We ran ωB97M-V/SMD//B3LYP-D4 on Al(OH)F(H2O)-OAl(OH)2(H2O) in an aqueous medium (unreacted, with the bond to be attacked shown as a dash) and found that its Wiberg bond index of the Al–O bond to the leaving group is 0.42, its intrinsic atomic orbital partial charge on the central aluminum atom is 1.63 e, its IAO atomic charge on the departing O atom is -0.90 e, its HOMO eigenvalue is -11.064 eV and its E(LUMO) (may correspond to a diffuse state) is 0.418 eV.